Calculated properties

Calculations on the reaction O-H* + Ru(EtCp)2 → O-Ru(EtCp)* + EtCpH (Ru(EtCp)2 = bis(ethylcyclopentadienyl)ruthenium) at a full inhibitor layer of bis(dimethylamino)dimethylsilane (bound by SiMe2(NMe2)2 + H* → SiC4H12N* + C2H7N; 2.0 per nm²) on β-phase Si3N4(0001) covered by 6.0 OH and 6.0 NH per nm² (1.50 nm² cell, gas at 10 Pa) with transition-state theory on rev-vdW-DF2//r2SCAN+rVV10 (remark: not checked against measurements; from a constrained structure, not a true saddle; the final products' energy is unknown; the slab has a lower form; with estimated vibrations) yield a log10 of the net rate per site in s⁻¹ at 150 °C, ignoring competing reactions of -45.9, a log10 of the net rate per site in s⁻¹ at 250 °C, ignoring competing reactions of -37.3 and a log10 of the net rate per site in s⁻¹ at 350 °C, ignoring competing reactions of -31.5.
Calculations on the reaction Ru(EtCp)2 → Ru(EtCp)* + EtCp* (Ru(EtCp)2 = bis(ethylcyclopentadienyl)ruthenium) at a full inhibitor layer of 1-octanethiol (bound by OctSH → C8H17S* + ½ H2; 6.1 per nm²), less one molecule per cell, on bare Cu(111) (1.48 nm² cell, gas at 10 Pa) with transition-state theory on optB88-vdW//r2SCAN+rVV10 (remark: not checked against measurements; from a constrained structure, not a true saddle; the final products' energy is unknown; the inhibitors move aside, over an unknown barrier; with estimated vibrations) yield a log10 of the net rate per site in s⁻¹ at 150 °C, ignoring competing reactions of -64.4, a log10 of the net rate per site in s⁻¹ at 250 °C, ignoring competing reactions of -52.2 and a log10 of the net rate per site in s⁻¹ at 350 °C, ignoring competing reactions of -43.8.
Calculations on the reaction AlMe3 → C3H8Al* + H* (by C-H scission; AlMe3 = trimethylaluminium) at a full inhibitor layer of butanethiol (bound by BuSH → C4H9S* + ½ H2; 5.7 per nm²) on clean Ru(0001) (1.57 nm² cell, gas at 10 Pa) with transition-state theory on rev-vdW-DF2//r2SCAN+rVV10 (remark: not checked against measurements; a higher saddle may lie on the way; from a constrained structure, not a true saddle; other bonds change too; the inhibitors move aside, over an unknown barrier; the top may be a constrained point on the way into the layer; with estimated vibrations) yield a log10 of the net rate per site in s⁻¹ at 150 °C, ignoring competing reactions of -30.0, a log10 of the net rate per site in s⁻¹ at 250 °C, ignoring competing reactions of -24.5 and a log10 of the net rate per site in s⁻¹ at 350 °C, ignoring competing reactions of -20.7.
Calculations on the reaction O-H* + HfI4 → O-HfI3* + HI at a full inhibitor layer of butylphosphonic acid (bound by BuPO3H2 + OH* → PC4H10O3* + H2O; 3.4 per nm²) on non-crystalline SiO2 with 4.1 surface OH groups per square nanometer (1.45 nm² cell, gas at 10 Pa) with transition-state theory on HSE06-D3(BJ)//r2SCAN+rVV10 (remark: not checked against measurements; an unconfirmed saddle; one patch of a glass that a learned potential made; the separated products may be too high; the slab has a lower form; with estimated vibrations) yield a log10 of the net rate per site in s⁻¹ at 150 °C, ignoring competing reactions of -19.5, a log10 of the net rate per site in s⁻¹ at 250 °C, ignoring competing reactions of -13.3 and a log10 of the net rate per site in s⁻¹ at 350 °C, ignoring competing reactions of -9.1.